With DFT (PBEsol), we obtain for the Ruddlesden–Popper (RP) compound Ba<sub>2</sub>HfO<sub>4</sub> ((001) epilayer with -2% biaxial strain, sp. gr. I4/mmm) (remark: not checked against measurements) a lowest zone-centre optical mode frequency (28-atom cell, LO–TO splitting neglected) of 37 cm⁻¹ and an ω<sub>max</sub>(Γ) (optical modes, 28-atom cell, no LO-TO splitting) of 876 cm⁻¹.

With r2SCAN+rVV10, we obtain for zinc blende GaN with Er on 16.7% of the cation sites (stress-free, one quasi-random Ga40Er8N48 cell) (remark: not checked against measurements) an a-axis length of 4.605 Å.

With PBE0-D3(BJ)//ωB97X-D3(BJ), we obtain for the gas-phase dissociative ionization e⁻ + ZnMe2(SMe2) → ZnMe(SMe2)⁺ + CH3 + 2 e⁻ (remark: not checked against measurements) a thermochemical onset at 0 K of 8.01 eV.

With HSE06 hybrid DFT, we obtain for tetragonal (P42/nmc) HfO2 with Pb on 3.12% of the cation sites and compensating vacancies on 1.56% of the O sites (stress-free, one quasi-random Hf31PbO63 cell) (remark: the same calculation in r2SCAN+rVV10 missed its lab check; the tetragonal cell is distorted, and is tetragonal only on average) a direction-averaged clamped-strain static permittivity of 28.8, a smallest eigenvalue of the static ε<sub>r</sub> tensor at zero strain change of 22.3, a middle eigenvalue of the static dielectric tensor at fixed strain of 31.1 and a largest principal static dielectric constant at fixed strain of 33.0.